DFT results

When Al₂In₂N₃As (space group Cmm2, No. 35) is calculated with MACE-MPA-0 (machine-learned potential), the frequency of the lowest Γ-point optical mode (negative values denote imaginary frequencies) is 92.11 cm⁻¹.
When PbHgF₆ (space group R-3, No. 148) is calculated with PET-MAD-S 1.6 (machine-learned potential), the frequency of the lowest Γ-point optical mode (negative values denote imaginary frequencies) is 65.33 cm⁻¹.
We ran r2SCAN meta-GGA on AgAlSn (space group F-43m) and found that its frequency of the lowest Γ-point optical mode (negative values denote imaginary frequencies) is 144.4 cm⁻¹ and its electron mean free path at 300 K is 7.508 nm.
When Al₅P₂AsSb₂ (space group R3m, No. 160) is calculated with r2SCAN meta-GGA, the frequency of the lowest Γ-point optical mode (negative values denote imaginary frequencies) is 45.21 cm⁻¹.